layered hexagonal (held flat) AlN with Hf on 4.17% of the cation sites and C on 4.17% of the anion sites, stress-free, one quasi-random Al46Hf2C2N46 cell by HSE06 on r2SCAN+rVV10 geometries (remark: not checked against measurements) → energy above the wurtzite phase 197.5 meV per formula unit